When a sheet of HfSSe is calculated with LDA, the electron affinity χ is 5.42 eV.
When a sheet of GeSe is calculated with HSEsol, the electron affinity χ is 3.29 eV.
When a sheet of Sc2SeTe2 is calculated with r²SCAN, the electron affinity χ is 4.97 eV.
We ran r²SCAN on a sheet of Bi3SbS3Te3 (in-plane ε_xx = ε_yy = +2%) (remark: doubtful) and found that its electron affinity χ is 5.13 eV.
When a sheet of ScInS3 (cell parameters taken from ScInSe3) is calculated with RPBE (remark: doubtful), the electron affinity χ is 4.60 eV.
When a sheet of GaS is calculated with GGA-PBE, the electron affinity χ is 3.93 eV.
When a sheet of WMoO6 (in-plane ε_xx = ε_yy = -3%) is calculated with HSE (remark: doubtful), the electron affinity χ is 7.84 eV.
When a sheet of AlSb is calculated with rSCAN, the electron affinity χ is 4.01 eV.
When a sheet of InS (uniaxial strain of +1.5% in the sheet plane, transverse to the shortest primitive vector, no Poisson relaxation) is calculated with HSE06@PBE, the electron affinity χ is 4.19 eV.
When a sheet of Zn2NBr is calculated with GGA-PBE (remark: doubtful), the electron affinity χ is 3.64 eV.
When a sheet of MoSeTe is calculated with LAK (remark: doubtful), the electron affinity χ is 4.42 eV.
When a sheet of Mo2SSe3 (in-plane ε_xx = ε_yy = -1.6%) is calculated with LDA (remark: doubtful), the electron affinity χ is 4.29 eV.
When a sheet of HfSe2 (cell parameters taken from TiSe2) is calculated with r²SCAN, the electron affinity χ is 5.08 eV.
We ran GGA-PBEsol on a sheet of HfS3 and found that its electron affinity χ is 4.91 eV.
When a sheet of PbSe (in-plane ε_xx = ε_yy = +2%) is calculated with HSE, the electron affinity χ is 3.07 eV.
When a sheet of WSe2 is calculated with GGA-PBE, the electron affinity χ is 3.54 eV.
When a sheet of CdSnCl6 is calculated with SCAN, the electron affinity χ is 4.97 eV.
We ran GGA-PBE on a sheet of GaSe and found that its electron affinity χ is 4.01 eV.
We ran GGA-PBE on a sheet of Ga2SeS (remark: doubtful) and found that its electron affinity χ is 4.15 eV.
We ran LDA+SOC on a sheet of Sn3Ge5S4Se4 (in-plane ε_xx = ε_yy = +2%) (remark: doubtful) and found that its electron affinity χ is 4.24 eV.
We ran GGA-PBE on a sheet of Ge2NCl (in-plane ε_xx = ε_yy = +1%) and found that its electron affinity χ is 4.00 eV.
When a sheet of GeBiSbTe4 is calculated with MS2 (remark: doubtful), the electron affinity χ is 4.41 eV.
When a sheet of P is calculated with r²SCAN, the electron affinity χ is 4.24 eV.
When a sheet of ZnGeBr6 (cell parameters taken from CdGeBr6) is calculated with LDA, the electron affinity χ is 5.63 eV.